## Zn2TiPbO6 [R3]
N12 results
formation energy from the elements: -1.67 eV atom⁻¹

## Ga4AlN5 [I-4]
mBJ results
CBM effective mass: 0.26 m₀

## antiperovskite Sr3NSb
r²SCAN results
polycrystalline longitudinal sound velocity: 4.725 km/s
polycrystalline shear wave velocity: 2.962 km/s
Debye temperature Θ_D from the average sound velocity: 319.7 K

## AlZn3 [R-3m], +3% biaxial strain in the (0001) plane
r²SCAN results
remark: doubtful: the k-mesh, or the interpolation on it, may be too coarse
lattice strain perpendicular to the (0001) planes: -3.864 %